Crystal  Space group  System  lab value  Method  Remark  Surface energy [J/m²]
(11-20) LuScO3 surface  P3m1  6.9 Å thick layer  -  MACE-MPA-0 (machine-learned potential)  -  1.33
(11-20) SrLa surface  P-6m2  5.8 Å thick layer  -  DFT (PBEsol)  -  0.58
roquesite (CuInS2)  -  (110) surface plane, 7.8 Å thick layer  -  MACE-MPA-0 (machine-learned potential)  -  0.41
(001) body-centered tetragonal In surface  -  13.7 Å thick layer  In (I4/mmm): mean surface energy 0.6 J/m²  CHGNet 0.3.0 (machine-learned potential)  -  0.11
cubic CoSe2  Pa-3  (001) surface, 8.8 Å film  -  DFT (PBE)  -  0.40
(010) TiGeO4 surface  Cmmm  16.3 Å thick layer  -  DFT (r2SCAN)  doubtful: it includes the strain energy of another functional's geometry  1.18
(11-20) ordered Hg0.6Zn0.4Se0.4Te0.6 surface  R3m  8.9 Å thick layer  -  r²SCAN+D3(BJ)-ATM  doubtful: it includes the strain energy of another functional's geometry  0.23
(010) CoWP surface  Pnma  3.8 Å thick layer  -  DFT-LDA  doubtful: it includes the strain energy of another functional's geometry  2.95
(110) Heusler Ni2MgSn surface  -  6.5 Å thick layer  -  DFT (PBE)  doubtful: it includes the strain energy of another functional's geometry  0.97
(010) orthorhombic PtGe surface  -  5.6 Å thick layer  -  DFT (PBE)  doubtful: it includes the strain energy of another functional's geometry  1.23
(111) La3Mg surface  Pm-3m  11.6 Å thick layer  -  DFT (PBEsol)  -  0.85
(001) Sn4Ge3 surface  C2/m  18.4 Å thick layer  -  DFT (r2SCAN)  doubtful: it includes the strain energy of another functional's geometry  0.23
(010) Sn2PbSi surface  P21/m  4.4 Å thick layer  -  PET-MAD-S 1.6 (machine-learned potential)  -  0.49
tetrataenite (FeNi)  -  (110) surface plane, 5.2 Å thick layer  -  EAM (force field)  -  1.90
(11-20) wurtzite MgO surface  -  8.3 Å thick layer  MgO (Fm-3m): mean surface energy 1 J/m² (298 K)  DFT-LDA  doubtful: it includes the strain energy of another functional's geometry  1.69
(001) alpha-MoSi2 surface  I4/mmm  15.7 Å thick layer  -  DFT-LDA  doubtful: it includes the strain energy of another functional's geometry  2.62
(010) W2Co2BP surface  Pmn21  17.5 Å thick layer  -  PW91  doubtful: it includes the strain energy of another functional's geometry  2.50
ScZn3  P63/mmc  (0001) surface, 6.6 Å film  -  AM05  doubtful: it includes the strain energy of another functional's geometry  1.55
LiLaBi2  P4/nmm  (100) surface, 6.8 Å film  -  PET-OMat-S (machine-learned potential)  -  0.74
(111) Ag surface  -  4.8 Å thick layer  Ag (Fm-3m): mean surface energy 1.14 J/m²  DFT (PBE)  -  0.74
(100) AgCuSn surface  I4/mmm  8.2 Å thick layer  -  DFT-LDA  doubtful: it includes the strain energy of another functional's geometry  1.27
(111) Pt3Hg surface  Pm-3m  4.6 Å thick layer  -  DFT (r2SCAN)  -  1.21
(11-20) ordered Mg0.8Cd0.2Se surface  R3m  4.3 Å thick layer  -  DFT (PBE)  -  0.34
(100) Pb6S3Se2Te surface  C2/m  19.2 Å thick layer  -  DFT-LDA  doubtful: it includes the strain energy of another functional's geometry  0.54
Cu  Fm-3m  (001) surface, 3.6 Å film  Cu (Fm-3m): mean surface energy 1.72 J/m² (solid at melting point)  EAM (force field)  -  1.30
(001) LuN surface  Fm-3m  11.9 Å thick layer  -  PET-MAD-S 1.6 (machine-learned potential)  -  1.53
(100) ordered W0.5Mo0.5GeSi surface  C2/m  8.0 Å thick layer  -  WC  doubtful: it includes the strain energy of another functional's geometry  2.01
LiSi2N3  Cmc21  (110) surface, 4.6 Å film  -  DFT (PBE)  -  1.62
(110) zincblende GaN surface  -  4.8 Å thick layer  -  DFT (PBEsol)  doubtful: it includes the strain energy of another functional's geometry  2.04
(100) Mo2CoS4 surface  C2/m  11.3 Å thick layer  -  DFT (PBE)  -  2.28
(11-20) ordered ZnS0.5Se0.5 surface  P3m1  5.8 Å thick layer  -  PBE+D4  doubtful: it includes the strain energy of another functional's geometry  0.55
(010) ordered GeS0.2Te0.8 surface  Cm  8.1 Å thick layer  -  DFT-LDA  -  0.41